Computed values

Cl₄Fr₂Yb (space group I4/mmm) by r²SCAN+rVV10 => electron eff. mass (ab plane) 0.37 m₀, electron effective mass m_e* along the c direction 0.40 m₀
AsHgPSr₂ (space group Cmc2₁) by r²SCAN+rVV10 shifted to the HSE06 gap => refractive index at 589 nm for light polarized along a 3.71, n (E ∥ b, λ = 589 nm) 3.57, refractive index along the c axis at 589 nm 3.63